Simulation summary

When a (1 1 1)-oriented surface of monoclinic Ag2Zn2Al (C2/c) is calculated with DFT (r2SCAN), the work function φ is 4.33 eV.
We ran r²SCAN+rVV10 on the (11-20) surface of Ba4IrO6 (R-3c) and found that its IP is 2.07 eV.
We ran vdW-DF-cx on orthorhombic Si2Te (Cmcm) and found that its V/N is 25.3 Å³/atom.
We ran derived from HSE06, and from the study of self-trapping (r²SCAN, with the carrier's self-interaction removed), with any spin-orbit correction on ferroelectric orthorhombic zirconium dioxide and found that its calculated Eg (incl. any SOC shift) − small electron polaron level depth is 4.52 eV.
We ran r²SCAN+rVV10 on Ca3PtSb2 (Pnma) and found that its net spin moment is 0.00 μ_B/atom.
When monoclinic Pb2Ti3O8 (C2/m) is calculated with DFT (r2SCAN), the V/N is 13.9 Å³/atom.
We ran DFT (r2SCAN) on tetragonal TiMo4 (I4/m) and found that its bulk modulus is 236 GPa.
We ran the study of adsorption in HSE06+D4 (starting from r²SCAN's structures) on a (1 1 0)-oriented surface of cubic MgRu2Si (Fm-3m) and found that its E_ads of CO (HSE06+D4) is -2.825 eV.
We ran r²SCAN0 on yttrium orthoaluminate perovskite and found that its calculated lowest direct bandgap is 8.60 eV, its crystallographic density Dx is 5.44 g/cc and its energy relative to competing phases is -8 meV per atom. As measured, YAlO3 (Pnma) has a density of 5.35 g/cm³ (orthorhombic, single crystal, undoped).
We ran G0W0 from r²SCAN (with r²SCAN's spin-orbit coupling added) on MgHgZn2S4 (I-42m) and found that its calculated lowest direct energy gap at the G0W0 level including spin–orbit interaction is 3.04 eV and its calculated energy of the minimum direct gap above Eg in G₀W₀ with SO coupling is 0.00 eV.
We ran DFT (r2SCAN) on wurtz-stannite Ag2CdGeS4 and found that its formation enthalpy is -0.45 eV per atom.
When Y2Mo4O15 (P21/c) is calculated with the study of doping limits (r²SCAN, against HSE06's band edges), the n-type doping limit below the conduction band minimum is 0.45 eV and the p-type doping limit relative to the valence band maximum is 1.96 eV.